{"formula": "Ta3MoC4", "sg": "Pm-3m", "case": "(100) surface", "xc": "r²SCAN", "surface formation energy [J m⁻²]": 1.6}